## PtPdSi<sub>2</sub> (platinum palladium silicide) (space group Pmn2<sub>1</sub>), (100) surface plane, t<sub>film</sub> = 5.3 Å
LDA results
nearest-neighbor distance averaged over all atoms: 2.370 angstrom
z<sub>max</sub> − z<sub>min</sub> of the slab's atomic positions: 3.380 angstrom
shortest interatomic distance: 2.351 angstrom

## akimotoite (MgSiO<sub>3</sub>) (space group R-3), (0001) surface plane, t<sub>film</sub> = 9.1 Å
GGA-PBE results
nearest-neighbor distance averaged over all atoms: 1.829 angstrom
z<sub>max</sub> − z<sub>min</sub> of the slab's atomic positions: 7.450 angstrom
shortest interatomic distance: 1.765 angstrom

## O1-CoO2 (space group P-3m1), sheet, 3 layers
r²SCAN+D3(BJ) results
nearest-neighbor distance averaged over all atoms: 1.857 angstrom
thickness between the outermost atoms: 10.51 angstrom
mean spacing of neighbouring layers: 4.319 angstrom

## GeSi<sub>4</sub>C(010) (space group Cm), t<sub>film</sub> = 5.4 Å
GGA-PBE results
nearest-neighbor distance averaged over all atoms: 2.055 angstrom
z<sub>max</sub> − z<sub>min</sub> of the slab's atomic positions: 4.645 angstrom
shortest interatomic distance: 1.863 angstrom

## In<sub>2</sub>O<sub>3</sub> (indium oxide) (space group C2/m), (100) surface plane, t<sub>film</sub> = 12.9 Å
GGA-PBE results
nearest-neighbor distance averaged over all atoms: 2.090 angstrom
z<sub>max</sub> − z<sub>min</sub> of the slab's atomic positions: 10.84 angstrom
shortest interatomic distance: 2.064 angstrom

## Si<sub>2</sub>P<sub>2</sub>O(010) (space group Cmc2<sub>1</sub>), t<sub>film</sub> = 6.4 Å
GGA-PBE results
nearest-neighbor distance averaged over all atoms: 1.901 angstrom
z<sub>max</sub> − z<sub>min</sub> of the slab's atomic positions: 2.899 angstrom
shortest interatomic distance: 1.670 angstrom

## GaBAs2 (space group R3m), (11-20) surface, 7.5 Å film
GGA-PBE results
nearest-neighbor distance averaged over all atoms: 2.167 angstrom
z<sub>max</sub> − z<sub>min</sub> of the slab's atomic positions: 6.649 angstrom
shortest interatomic distance: 2.053 angstrom

## YScN2 (space group P4/mmm), (110) surface, 9.4 Å film
GGA-PBEsol results
nearest-neighbor distance averaged over all atoms: 2.229 angstrom
z<sub>max</sub> − z<sub>min</sub> of the slab's atomic positions: 7.133 angstrom
shortest interatomic distance: 2.114 angstrom

## Ti3CN2 (space group I4/mmm), (001) surface, 19.1 Å film
GGA-PBEsol results
nearest-neighbor distance averaged over all atoms: 2.088 angstrom
z<sub>max</sub> − z<sub>min</sub> of the slab's atomic positions: 17.08 angstrom
shortest interatomic distance: 2.005 angstrom

## Ga<sub>2</sub>AlAs<sub>2</sub>Sb(11-20) (space group P3m1), t<sub>film</sub> = 8.2 Å
r²SCAN results
nearest-neighbor distance averaged over all atoms: 2.469 angstrom
z<sub>max</sub> − z<sub>min</sub> of the slab's atomic positions: 7.176 angstrom
shortest interatomic distance: 2.421 angstrom

## hexagonal VSi<sub>2</sub>(0001), t<sub>film</sub> = 6.3 Å
GGA-PBEsol results
nearest-neighbor distance averaged over all atoms: 2.481 angstrom
z<sub>max</sub> − z<sub>min</sub> of the slab's atomic positions: 4.338 angstrom
shortest interatomic distance: 2.433 angstrom

## FeCo<sub>2</sub> intermetallic, (001) thin film, approximately 8 Å in thickness, {0001}-oriented in the parent hexagonal frame, ruthenium in place of the outermost iron
GGA-PBEsol results
nearest-neighbor distance averaged over all atoms: 2.397 angstrom
thickness between the outermost atoms: 6.202 angstrom
distance from a substituent to the closest unsubstituted atom of the slab: 2.503 angstrom